DFT results

According to B2GP-PLYP-D3(BJ)//ωB97X-D3(BJ), the gas-phase dissociative electron attachment e⁻ + ZnH(NMe2) → ZnH⁻ + NMe2 (remark: not checked against measurements) has a thermochemical threshold E_th(0 K) of 2.28 eV.
At the r²SCAN-D4//ωB97X-D3(BJ) level, the gas-phase dissociative ionization e⁻ + AlCl2(NMe3) → AlCl(NMe3)⁺ + Cl + 2 e⁻ (remark: not checked against measurements) shows a thermochemical threshold E_th(0 K) of 10.69 eV.
According to PBE0-D3(BJ)//ωB97X-D3(BJ), the gas-phase dissociative electron attachment e⁻ + C6H5Cl → C6H4Cl (SMILES Clc1[c]cccc1) + H⁻ (parent molecule: chlorobenzene) (remark: not checked against measurements) has a thermochemical threshold E_th(0 K) of 4.15 eV.
At the B2GP-PLYP-D3(BJ)//ωB97X-D3(BJ) level, the gas-phase dissociative electron attachment e⁻ + GaMe2(OH) → GaMe(OH) + CH3⁻ (remark: not checked against measurements) shows a thermochemical threshold E_th(0 K) of 3.18 eV.
At the PBE0-D3(BJ)//ωB97X-D3(BJ) level, neutral loss of CO on electron ionization of gaseous Rh(SiH3)(CO)3 (products: Rh(SiH3)(CO)2⁺ + CO + 2 e⁻) (remark: not checked against measurements) shows a thermochemical threshold E_th(0 K) of 9.34 eV.
According to ωB97M-V//ωB97X-D3(BJ), the gas-phase dissociative electron attachment e⁻ + c-C5HF7 → C5F7⁻ (SMILES FC1=[C]C(F)(F)C(F)(F)C1(F)F) + H (parent molecule: 1,3,3,4,4,5,5-heptafluorocyclopentene) (remark: not checked against measurements) has a thermochemical threshold E_th(0 K) of 1.60 eV.
According to PBE0-D3(BJ)//ωB97X-D3(BJ), the gas-phase dissociative electron attachment e⁻ + AlH2(SMe) → AlH(SMe)⁻ + H (remark: not checked against measurements) has a thermochemical threshold E_th(0 K) of 1.92 eV.
According to CCSD(T)//ωB97X-D3(BJ), the dissociative attachment process e + OsBr2 → Br + OsBr⁻ in the gas phase (remark: not checked against measurements; includes a large, rough spin-orbit shift) has a thermochemical threshold E_th(0 K) of 1.59 eV.
According to ωB97M-V//ωB97X-D3(BJ), the gas-phase dissociative ionization e⁻ + Mo(EtCp)(CO)(NO) → Mo(EtCp)(CO) + NO⁺ + 2 e⁻ (remark: not checked against measurements; far from the other functionals) has a thermochemical threshold E_th(0 K) of 12.36 eV.
According to ωB97M-V//ωB97X-D3(BJ), the MoH5 + H⁻ channel of DEA to gaseous MoH6 (remark: not checked against measurements) has a thermochemical threshold E_th(0 K) of 1.77 eV.
At the ωB97M-V//ωB97X-D3(BJ) level, the gas-phase dissociative electron attachment e⁻ + Ta(NEt)H3 → Ta(NEt)H2 + H⁻ (remark: not checked against measurements) shows a thermochemical threshold E_th(0 K) of 2.66 eV.
At the B2GP-PLYP-D3(BJ)//ωB97X-D3(BJ) level, the gas-phase ion-pair formation e⁻ + SiCl3(OMe) → SiCl2(OMe)⁺ + Cl⁻ + e⁻ (remark: not checked against measurements) shows a thermochemical threshold E_th(0 K) of 8.44 eV.
According to CCSD(T)//ωB97X-D3(BJ), AgCl⁻ formation through loss of neutral N2 in DEA to gaseous AgCl(N2) (remark: not checked against measurements) has a thermochemical threshold E_th(0 K) of -1.00 eV.
According to r²SCAN-D4//ωB97X-D3(BJ), electron attachment to an isolated SiCl3(OCH2CF3) molecule with dissociation into neutral SiCl3 and the OCH2CF3⁻ anion (remark: not checked against measurements) has a thermochemical threshold E_th(0 K) of 2.30 eV.
According to PBE0-D3(BJ)//ωB97X-D3(BJ), Pt(C2H4)(CO)⁻ formation from gaseous Pt(C2H4)(CO)2 by electron-induced dipolar dissociation with loss of CO⁺ (remark: not checked against measurements) has a thermochemical threshold E_th(0 K) of 14.70 eV.
According to B2GP-PLYP-D3(BJ)//ωB97X-D3(BJ), the ZrCl3(PH3) + Cl⁻ channel of DEA to gaseous ZrCl4(PH3) (remark: not checked against measurements) has a thermochemical threshold E_th(0 K) of 1.26 eV.
According to B2GP-PLYP-D3(BJ)//ωB97X-D3(BJ), the gas-phase ion-pair formation e⁻ + Ge(OMe)2 → Ge(OMe)⁺ + OCH3⁻ + e⁻ (remark: not checked against measurements) has a thermochemical threshold E_th(0 K) of 8.91 eV.
According to PBE0-D3(BJ)//ωB97X-D3(BJ), the gas-phase dissociative electron attachment e⁻ + Sn(allyl)2 → Sn(allyl) + allyl⁻ (remark: not checked against measurements) has a thermochemical threshold E_th(0 K) of 1.31 eV.
According to r²SCAN-D4//ωB97X-D3(BJ), the gas-phase dissociative ionization e⁻ + AlCl3(NMe3) → AlCl3 + NMe3⁺ + 2 e⁻ (remark: not checked against measurements) has a thermochemical threshold E_th(0 K) of 9.31 eV.
According to ωB97M-V//ωB97X-D3(BJ), the gas-phase ion-pair formation e⁻ + GaBrI → GaI⁺ + Br⁻ + e⁻ (remark: not checked against measurements) has a thermochemical threshold E_th(0 K) of 7.40 eV.
At the CCSD(T)//ωB97X-D3(BJ) level, the gas-phase ion-pair formation e⁻ + Rh(chd) → Rh⁻ + chd⁺ + e⁻ (chd: 1,3-cyclohexadiene) (remark: not checked against measurements; some of this molecule's thresholds have a large triples correction; an atom's spin-orbit lowering may be too small) shows a thermochemical threshold E_th(0 K) of 9.22 eV.
At the CCSD(T)//ωB97X-D3(BJ) level, the gas-phase dissociative ionization e⁻ + AlMe3(AsH3) → AlMe3 + AsH3⁺ + 2 e⁻ (remark: not checked against measurements) shows a thermochemical threshold E_th(0 K) of 10.00 eV.
At the ωB97M-V//ωB97X-D3(BJ) level, the InBr + O⁻ channel of DEA to gaseous InOBr (remark: not checked against measurements) shows a thermochemical threshold E_th(0 K) of 0.65 eV.
According to ωB97M-V//ωB97X-D3(BJ), the gas-phase ion-pair formation e⁻ + NbH2 → NbH⁺ + H⁻ + e⁻ (remark: not checked against measurements) has a thermochemical threshold E_th(0 K) of 8.91 eV.
At the PBE0-D3(BJ)//ωB97X-D3(BJ) level, the dissociative attachment process e + TaCl5(AsH3) → Cl + TaCl4(AsH3)⁻ in the gas phase (remark: not checked against measurements) shows a thermochemical threshold E_th(0 K) of 1.77 eV.
According to B2GP-PLYP-D3(BJ)//ωB97X-D3(BJ), the gas-phase ion-pair formation e⁻ + GeMe2Et → GeMeEt⁺ + CH3⁻ + e⁻ (remark: not checked against measurements) has a thermochemical threshold E_th(0 K) of 9.75 eV.
At the CCSD(T)//ωB97X-D3(BJ) level, the gas-phase dissociative electron attachment e⁻ + nBuSH → CH2CH2SH + C2H5⁻ (parent molecule: 1-butanethiol) (remark: not checked against measurements) shows a thermochemical threshold E_th(0 K) of 3.93 eV.
According to PBE0-D3(BJ)//ωB97X-D3(BJ), the gas-phase dissociative ionization e⁻ + Rh(EtCp)(C2H4)2 → Rh(EtCp)(C2H4)⁺ + C2H4 + 2 e⁻ (remark: not checked against measurements) has a thermochemical threshold E_th(0 K) of 8.11 eV.
At the CCSD(T)//ωB97X-D3(BJ) level, the gas-phase dissociative ionization e⁻ + SiCpMe2 → SiCpMe⁺ + CH3 + 2 e⁻ (remark: not checked against measurements) shows a thermochemical threshold E_th(0 K) of 9.35 eV.
According to PBE0-D3(BJ)//ωB97X-D3(BJ), the gas-phase electron-impact dissociative ionization e + GeH3(OH) → GeH2(OH)⁺ + H + 2e (remark: not checked against measurements) has a thermochemical threshold E_th(0 K) of 10.93 eV.
According to ωB97M-V//ωB97X-D3(BJ), the dipolar dissociation (DD) channel e⁻ + CHF3 → F⁻ + [CHF2]⁺ + e⁻ (gas phase) (remark: not checked against measurements) has a thermochemical threshold E_th(0 K) of 10.70 eV.
According to r²SCAN-D4//ωB97X-D3(BJ), the gas-phase dissociative electron attachment e⁻ + RuCp(allyl) → RuCp + allyl⁻ (remark: not checked against measurements) has a thermochemical threshold E_th(0 K) of 3.52 eV.